CuAsCl4 (C2/m) by LDA => heat of formation -0.71 eV/atom
BiZnPbCl (P-6m2) by rev-vdW-DF2 => lattice constant a 3.518 Å, c lattice constant 20.71 Å, calculated density 7.735 g/cm3, average distance from each atom to its closest neighbor 2.871 Å, smallest first-neighbour distance of zinc 2.332 Å, largest Zn–ligand distance in the first coordination shell 2.450 Å
Hf2N2Se (P-3m1) by r2SCAN => calculated density 10.37 g/cm3, average distance from each atom to its closest neighbor 2.277 Å, lattice constant a 3.601 Å, c lattice constant 6.614 Å, average of the 12 shortest interatomic distances from the Se site 3.053 Å
NbLiO3 (C2/m), biaxially strained by +0.5% in the (001) plane by PBEsol => largest O–ligand distance in the first coordination shell 2.078 Å, strain along the (001) plane normal 0.183 %
Al12As9SbP2 (Pm), +1.2% biaxial strain in the (010) plane by CHGNet 0.3.0 (machine-learned potential) => E_strain 1.015 meV per atom, direction-averaged in-plane stress σip (positive for tension) 0.593 GPa
InAlSb2 (Cm), +2% uniaxial strain along [010], other dimensions held by LDA => density of states within about 0.4 eV of the Fermi energy 0.540 states/eV per atom
ordered Cd0.25Zn0.75O (Amm2) by PBEsol => volume per atom 13.5 A^3/atom
γ-Si3N4 (Fd-3m), +0.8% biaxial strain in the (110) plane by r2SCAN => E_strain 2.507 meV per atom, direction-averaged in-plane stress σip (positive for tension) 6.394 GPa
Cr17Nd2C3 (R-3m) by PBE => heat of formation 0.07 eV/atom
NbScSi2 (Pmc2_1), biaxially strained by -0.5% in the (001) plane by PET-OMat-S (machine-learned potential) => E_strain 0.700 meV per atom, direction-averaged in-plane stress σip (positive for tension) -1.372 GPa
ordered GaSe0.25S0.75, sheet, uniaxial strain of -1.6% in the sheet plane, transverse to the shortest primitive vector by HSE06@PBE (remark: doubtful) => conduction band minimum below the vacuum level 3.43 eV
MnHfB (P-62m) by r2SCAN => magnetization M 0.59 μ_B/atom
MgSn3O4 (Pmm2), at 4.5 GPa by PBE+D3(BJ) (remark: doubtful: the gap is so narrow that the bands may be crossed or inverted) => theoretical energy gap 0.09 eV
AlCaLiAs2 (Pmmm) by PET-OMat-S (machine-learned potential) => frequency of the lowest Γ-point optical mode (negative values denote imaginary frequencies) 65.74 cm^-1
NiCo2Fe3 (P4/mmm), shear strain of +5.4% between the [100] and [001] directions by r2SCAN => magnetization M 2.23 μ_B/atom
WCrN2 (P-6m2) by PBEsol (remark: not the ground state) => magnetization M 0.09 μ_B/atom
ordered Hf0.25Zr0.75O2 (Cmmm) by PBEsol+U => volume per atom 12.6 A^3/atom
GeZnO2 (P4/nmm) by LDA (remark: doubtful: it includes the strain energy of another functional's geometry) => heat of formation -1.20 eV/atom
SbVF8 (C2/m) by PBE+D3(BJ) => magnetization M 0.10 μ_B/atom
Zr2MgO5 (Cmcm) by PBE => calculated density 4.330 g/cm3, average distance from each atom to its closest neighbor 2.036 Å, lattice constant a 3.998 Å, unit-cell edge length b 10.43 Å, c lattice constant 10.54 Å, average of the 6 shortest interatomic distances from the Zr site 2.119 Å
NbBiLi2O6 (R-3), biaxially strained by +1% in the (0001) plane by PBE => lattice constant a 5.319 Å, c lattice constant 14.34 Å, calculated density 5.841 g/cm3, average distance from each atom to its closest neighbor 2.002 Å, smallest first-neighbour distance of bismuth 2.141 Å, largest Bi–ligand distance in the first coordination shell 2.141 Å
diopside (MgCaSi2O6) (C2/c) by PBE+D3(BJ) => theoretical energy gap 5.23 eV
ordered SnS1.5Se0.5 (Imm2), biaxially strained by -0.75% in the (001) plane by HSE06@PBE => theoretical energy gap 1.38 eV
NaHF2 (R-3m), uniaxial strain ε = -1.2% along [0001] by MACE-MPA-0 (machine-learned potential) => E_strain 0.456 meV per atom, axial stress under uniaxial loading (tensile positive) -0.946 GPa